Computed values

- the gas-phase protolysis RhHF5 + H2 → RhH2F4 + HF: ωB97X-D3(BJ) (remark: a species has a lower, rearranged form; a species is a high-lying quartet, not what would really form) Rh-H distance (new bond in the first product) 1.51 Å, Rh-H Mayer bond order (new bond in the first product) 0.87, Hirshfeld charge on the Rh in the first product 0.77 e